DFT results

Crystal; Space group; Case; Theory; Remark; Result
the reaction Rh(C2H4)2(Cp)* → Rh(C2H4)(Cp)* + C2H4* on Rh(111) precovered with 3.8 NH per nm²; -; 1.57 nm² cell; harmonic transition-state theory on RPBE//rev-vdW-DF2; "any barrier to entering the layer is left out; only an estimate, as no saddle converged; may be too fast, as any rise to the separated fragments isn't counted"; log10 of the reaction probability per collision from the gas (300 °C, if the layer doesn't block it) -17.6
bixbyite scandium oxide; -; As_O defect; HSE06; "a charge may not be stable; the host's gap may be too narrow; not checked against measurements"; "transition level above valence band (+4/+3) 2.02 eV; transition level below conduction band (+4/+3) 3.69 eV"
the reaction Mo((CH3)3CNH)(NH3)* → Mo(NH3)* + (CH3)3CNH* on Mo/N-terminated β-Mo2N(001); -; -; harmonic transition-state theory on optB88-vdW//rev-vdW-DF2; the same calculation in rev-vdW-DF2 missed its lab check on barriers; "log10 of the forward rate constant in s⁻¹ (200 °C) 5.7; log10 of the forward rate constant in s⁻¹ (300 °C) 7.1; log10 of the forward rate constant in s⁻¹ (400 °C) 8.1; log10 of the backward rate constant in s⁻¹ (300 °C, per site at unit coverages) 9.3"
amorphous SiO2 with 4.1×10¹⁴ OH/cm²; -; "reaction O-[C5H15N2Si]* + Ru(EtCp)2 → O-Ru(EtCp)* + [C5H15N2Si]EtCp (Ru(EtCp)2 = bis(ethylcyclopentadienyl)ruthenium) at a full inhibitor layer of tris(dimethylamino)(methyl)silane (bound by SiMe(NMe2)3 + H* → SiC5H15N2* + C2H7N; 1.4 per nm²), less one molecule per cell,, in-plane cell area 1.45 nm²"; HSE06-D3(BJ)//r2SCAN+rVV10; "not checked against measurements; from a constrained structure, not a true saddle; one patch of a glass that a learned potential made; the slab has a lower form"; "transition-state energy (relative to the separated reactants) 4.29 eV; activation barrier (from the adsorbed state) 5.54 eV"
pseudomorphic Al0.25Ga0.75N/GaN(0001); -; "Ga atom (bonded to 4 N at 1.94 to 1.96 Å; 3.4 Å from the defect's centre; 1.6 Å into the Al0.25Ga0.75N from the interface at the Ga face (0001) of GaN) at interstitial H (charge +1; 2.7 Å into the Al0.25Ga0.75N from the interface at the Ga face (0001) of GaN) in a stack"; r2SCAN ΔSCF on HSE06 geometries; "atoms' shifts narrowly missed their lab check; one small model of the interface; the alloy is an ordered stand-in; includes this model's interface dipole"; core-level Ga 2p binding-energy shift (relative to the mean line inside the GaN without the defect) 0.42 eV
aqueous cleavage of the Si-F bond of Si(OSiH3)3-F (a cluster model of fluorinated SiO2) by water; -; in neat water with 3 additional explicit waters, associative route; ωB97M-V/SMD//B3LYP-D4; "this method missed its lab check; in ωB97M-V/SMD it lies below a neighboring minimum, so is no barrier from that side"; Gibbs energy of the third transition state relative to the separated reactants (H transfer, 25 °C) 55.4 kJ/mol
rutile (titanium dioxide); -; H_i-H_i pair, charge +2, C1 symmetry, local vibrational mode: the highest of 4, mainly a stretch of O-H; r2SCAN; "the perfect host has unstable modes in r2SCAN; the neighbours' giving way would lower it by roughly 1%"; "anharmonic fundamental wavenumber (along this mode alone) 3301 cm-1; anharmonic first-overtone wavenumber 6369 cm-1; anharmonic fundamental wavenumber (with D in place of H) 2446 cm-1; anharmonic H/D wavenumber ratio 1.350; anharmonic change of the wavenumber (from the harmonic one) -6.0 %"
Ru(C2H5)(CO)2 adsorbed on Ru(10-15); -; -; RPBE//rev-vdW-DF2; the same calculation in rev-vdW-DF2 missed its lab check; formation energy (against Ru(s), CH4(g), H2O(g) and H2(g)) 4.31 eV
cubic carbon; Fd-3m; Mg_C defect, [defect] = 1×10²⁰ cm⁻³, q = -2, ignoring scattering from mobile carriers; r2SCAN + T-matrix and Boltzmann transport; this method missed its lab check on dopants that give free carriers; "mean phonon-defect scattering rate from the force-constant change alone (4 THz) 0.46 ns⁻¹; mean phonon-defect scattering rate from the force-constant change alone (6 THz) 2.7 ns⁻¹; mean phonon-defect scattering rate from the force-constant change alone (8 THz) 12 ns⁻¹; mean phonon-defect scattering rate from the force-constant change alone (12 THz) 340 ns⁻¹; mean phonon-defect scattering rate from the force-constant change alone (16 THz) 190 ns⁻¹; mean phonon-defect scattering rate from the force-constant change alone (24 THz) 110 ns⁻¹"
non-crystalline Si3N4 with 4.3 surface NH2 and 4.3 surface NH per square nanometer; -; "reaction N-H* + HfCp(NMe2)3 → N-Hf(C5H5)(NMe2)2* + HNMe2 (HfCp(NMe2)3 = (cyclopentadienyl)tris(dimethylamido)hafnium) at a full inhibitor layer of trichloro(propyl)silane (bound by Si(nPr)Cl3 + H* → SiC3H7Cl2* + HCl; 2.6 per nm²), less one molecule per cell,, 10 Pa gas pressure, 1.16 nm² cell"; transition-state theory on HSE06-D3(BJ)//r2SCAN+rVV10; "not checked against measurements; its edge-sharing tetrahedra may be unusually reactive; one patch of a glass that a learned potential made; the slab has a lower form; with estimated vibrations"; "log10 of the net rate per site in s⁻¹, ignoring competing reactions (150 °C) -19.8; log10 of the net rate per site in s⁻¹, ignoring competing reactions (250 °C) -17.3; log10 of the net rate per site in s⁻¹, ignoring competing reactions (350 °C) -15.6"
the reactant complex of the gas-phase abstraction Cu(iPr-amd) + Cl → Cu(CH3CH(CH3)NC(CH3)NC(CH3)CH3) + HCl; -; "doublet; iPr-amd: N,N'-diisopropylacetamidinate"; PBE0-D3(BJ)//ωB97X-D3(BJ); not checked against measurements; enthalpy at 298 K relative to the separated reactants -343.1 kJ/mol
nickel-doped Hf0.5Zr0.5O2 in the polar Pca2_1 phase, Ni on 9.38% of cation sites with compensating V_O on 4.69% of O sites; -; σ = 0, single SQS configuration, Zr15Hf14Ni3O61; r2SCAN+rVV10; -; "mean static permittivity (at fixed strain) 22.9; static permittivity along the long axis a (at fixed strain) 19.4; static permittivity along b (at fixed strain) 23.5; static permittivity along the polar axis c (at fixed strain) 25.8"
aqueous conversion of [Zn(C4H2O4)(H2O)5] (octahedral, singlet, ligand bound by 1 carboxyl O) to [Zn(C4H2O4)(H2O)4] (trigonal bipyramidal, singlet, ligand bound by 1 carboxyl O); -; "balanced by liquid water; ligand, in any protonation state: maleate"; ωB97M-V/SMD//B3LYP-D4 with no outer waters; not checked against measurements; standard Gibbs energy change at 25 °C 11.3 kJ/mol
bare, unpassivated (001) surface of the C54 polymorph of TiSi2; -; "C atom (in C2H6N; bonded to 3 H and N; one of 2 alike) of reacted Ta(NMe2)5 (split into C8H24N4Ta (on Si and Ti) and C2H6N (on Ti)), adsorbate coverage of 0.64 per nm²"; PBEsol ΔSCF on r2SCAN+rVV10 geometries; "its lab check passed, but had no case like this; the thin slab distorts; the surface is metastable, as it has a lower form; other products may be lower"; core-level C 1s binding energy (from the Fermi level, calibrated to one measured line) 285.44 eV
Al(CH3CH(CH2)CH3)Cp* → Al(CH3CH(CH2)CH3)* + Cp* on Al/Ir-terminated IrAl(110) (* = adsorbed); -; -; harmonic transition-state theory on optB88-vdW//rev-vdW-DF2; "the same calculation in rev-vdW-DF2 missed its lab check on barriers; the saddle is mainly another motion than the bond's breaking"; "log10 of the forward rate constant in s⁻¹ (200 °C) 5.6; log10 of the forward rate constant in s⁻¹ (300 °C) 7.0; log10 of the forward rate constant in s⁻¹ (400 °C) 8.0; log10 of the backward rate constant in s⁻¹ (300 °C, per site at unit coverages) 6.2"
F at the Σ5 (310)/[001] symmetric tilt GB in body-centred cubic Mo; -; 0.78 nm² per solute atom; PBEsol; the same calculation in r2SCAN missed its lab check; segregation energy from a substitutional site in bulk Mo (negative if bound) (most stable site) -2.30 eV
bare TiN(100) surface; -; reaction MoOF4 → MoOF3* + F*, 10 Pa gas pressure, 1.16 nm² cell; transition-state theory on r2SCAN+rVV10; this method missed its lab check on sticking probabilities; "Arrhenius activation energy of the reaction from the adsorbed state (250 °C) 1.21 eV; log10 of the prefactor of the reaction from the adsorbed state in s⁻¹ (250 °C) 12.5; log10 of the rate constant of the reaction from the adsorbed state in s⁻¹ (250 °C) 0.9; log10 of the reverse rate constant in s⁻¹ (250 °C) -0.7; log10 of the forward rate per site in s⁻¹, ignoring the reverse reaction (250 °C) 0.9"
polar orthorhombic Hf0.5Zr0.5O2 with Ge substituting for 6.25% of the cations; -; (001) layer, 0% biaxial strain, one quasi-random Hf15Zr15Ge2O64 structure, lowest polarization-inversion path found with no constraint on the path, 32 formula units; HSE06 on r2SCAN+rVV10 geometries; -; calculated band gap (at the transition state) 5.83 eV
amorphous HfO2 with 6.7×10¹⁴ OH/cm²; -; "HfCl4 adsorbed on a full inhibitor layer of methanesulfonic acid (bound by MeSO3H + OH* → CH3SO3* + H2O; 4.2 per nm²), less one molecule per cell,, in-plane cell area 1.19 nm²"; r2SCAN+rVV10; "one patch of a glass that a learned potential made; the reference layer relaxed to a lower form"; "shortest distance from the molecule's Cl to the surface's H 2.14 Å; shortest distance from the molecule's Hf to the surface's O 2.34 Å; shortest distance from the molecule's Hf to an inhibitor's O 2.26 Å; height of the precursor's Hf above the undisturbed layer's top heavy atom -0.5 Å; net Bader charge of the adsorbed molecule -0.07 e"
interstitial H near the interface of nitrided SiO2 on the polar faces of 4H-SiC; -; 4.9 Å into the 4H-SiC from interface 1, the Si face, (0001), of 4H-SiC against nitrided SiO2, bonded to 1 C + 1 Si at charge +1, bonded to 4 Si at charge -1, Fermi level at the VBM of 4H-SiC, against H2 molecules; HSE06; "one site in one model; not checked against measurements"; "formation energy (charge +1) 0.61 eV; formation energy (charge 0) 2.97 eV"
Ca/Ge co-substituted wurtzite GaN with cation-site fractions of 16.7% Ca and 16.7% Ge; -; zero pressure, single Ga32Ca8Ge8N48 SQS realization, lowest switching path found with all atoms free to move independently, 48 f.u.; r2SCAN+rVV10; not checked against measurements; switching barrier 80.6 meV per formula unit
reaction Co(iPr-amd)2* → Co(CH3CH(CH3)NC(CH3)NC(CH3)CH3)(iPr-amd)* + H* on Co/Si-terminated CoSi(100); -; iPr-amd: N,N'-diisopropylacetamidinate; optB88-vdW//rev-vdW-DF2; "the same calculation in rev-vdW-DF2 missed its lab check; close to its periodic image, so may depend on the cell's size"; activation barrier from the adsorbed reactant 0.83 eV
V_O near the Al2O3/4H-SiC(0001) interface; -; 0.5 Å into the amorphous Al2O3 from interface 2, the C face, (000-1), of 4H-SiC against Al2O3, at a site bonded to 1 Al + 1 C, Fermi level at the VBM of 4H-SiC, against O2 molecules; r2SCAN; "one site in one model; not converged with the cell's size; not checked against measurements"; formation energy (charge -2) 4.73 eV
H-loss step CHOH* → COH* + H* on the ScSi(010) slab (Sc/Si-terminated, bulk cell edges c < a < b); -; -; harmonic transition-state theory on rev-vdW-DF2; "this method missed its lab check on barriers; the program warned about an electronic state"; log10 of the backward rate constant in s⁻¹ (300 °C, per site at unit coverages) 5.3